Li3Ga2 [R-3m, rhombohedral] by r2SCAN+D3(BJ) (remark: doubtful: it includes the strain energy of another functional's geometry) -> ΔH_f -0.37 eV per atom
Ag2PdP2O7 [C2/c, monoclinic] by DFT-PBE -> ΔH_f -1.37 eV per atom
manganese bismuth [P63/mmc, hexagonal] by rev-vdW-DF2 (remark: doubtful: it includes the strain energy of another functional's geometry) -> ΔH_f 0.27 eV per atom; vs observed: formation enthalpy = -4.7 kcal/mol (298 K)
Zr5AlSn3 [P63/mcm, hexagonal] by DFT (LDA) -> ΔH_f -0.68 eV per atom
TaTi3Si4 [Pmmm, orthorhombic] by LAK (remark: doubtful: it includes the strain energy of another functional's geometry) -> ΔH_f -0.36 eV per atom
ordered Hf0.75Zr0.25N [Imm2, orthorhombic] by DFT (LDA) -> ΔH_f -2.17 eV per atom
rock-salt titanium monocarbide by DFT-PBE -> ΔH_f -0.89 eV per atom; vs observed: formation enthalpy = -184.1 kJ/mol (298.15 K, oxygen bomb calorimetry)
SrPd2PAs [P4mm] by DFT-PBE -> ΔH_f -0.78 eV per atom
ordered Sc0.6In0.4N [C2/m, monoclinic] by DFT-PBE -> ΔH_f -0.96 eV per atom
In3PAs2 [I-4m2, tetragonal] by PET-OMat-S (machine-learned potential) -> ΔH_f -0.23 eV per atom
ordered In0.4Al0.6As [C2, monoclinic] by vdW-DF -> ΔH_f -0.48 eV per atom
ordered In0.4Ga0.4Al0.2P [R3m, rhombohedral] by PET-OMat-S (machine-learned potential) -> ΔH_f -0.36 eV per atom
Sn2ZnO3 [P21/m, monoclinic] by SevenNet-l3i5 (machine-learned potential) (remark: doubtful: it includes the strain energy of another functional's geometry) -> ΔH_f -1.20 eV per atom
TaVF [Cm, monoclinic] by DFT (LDA) -> ΔH_f -0.99 eV per atom
HfVS4 [P2/m, monoclinic], sheet, 1 ML by DFT-PBE (remark: doubtful: it includes the strain energy of another functional's geometry) -> ΔH_f -1.22 eV per atom
Sc3GaAlN5 [Cm] by DFT-PBE (remark: doubtful: it includes the strain energy of another functional's geometry) -> ΔH_f -1.33 eV per atom
BiSbSeTe2 [C2/m, monoclinic], sheet, 1 ML by DFT (LDA) (remark: doubtful: it includes the strain energy of another functional's geometry) -> ΔH_f -0.17 eV per atom
Sr2Pt2Cd [Immm, orthorhombic] by DFT-PBE (remark: doubtful: it includes the strain energy of another functional's geometry) -> ΔH_f -0.69 eV per atom
HfTaNbC3 [P3m1, trigonal] by DFT-PBEsol -> ΔH_f -0.80 eV per atom
zinc germanium nitride [R3m, rhombohedral] by vdW-DF2 (remark: doubtful: it includes the strain energy of another functional's geometry) -> ΔH_f -0.07 eV per atom
CaMg3F8 [Pm-3m, cubic] by PET-MAD-S 1.6 (machine-learned potential) -> ΔH_f -3.80 eV per atom
In2AlPAs2 [Pm, monoclinic] by rSCAN (remark: doubtful: it includes the strain energy of another functional's geometry) -> ΔH_f -0.46 eV per atom
In2GaSb3 [I-4m2, tetragonal] by DFT-PBE -> ΔH_f -0.12 eV per atom
Cs2SiCl6 [Fm-3m, cubic] by r2SCAN+rVV10 (remark: doubtful: it includes the strain energy of another functional's geometry) -> ΔH_f -1.87 eV per atom